Simulation summary

rev-vdW-DF2 run on step CH3CCHCCH2* → CH2CCH* + CH3C* on the θ phase of CuAl2, (101) facet, Al/Cu-terminated (remark: the surface itself rearranges; a much lower path may exist) finished: transition-state C–C bond length for the bond being broken = 2.08 angstrom, ν_imag of the transition state (magnitude, slab frozen) = 185 cm^-1, net adsorbate charge at the transition state from Bader analysis = -3.70 e, ΔZPE‡ (forward) = -0.11 eV
rev-vdW-DF2 run on reaction C2H6* → 2 CH3* on Mo/Si-terminated tetragonal MoSi2(110) finished: transition-state C–C bond length for the bond being broken = 2.03 angstrom, ν_imag of the transition state (magnitude, slab frozen) = 647 cm^-1, net adsorbate charge at the transition state from Bader analysis = -0.29 e, ΔZPE‡ (forward) = -0.10 eV